Calculated properties

r²SCAN gives Pt6Bi2P [C2/m] a DOS at EF with SOC of 0.69 per eV per atom.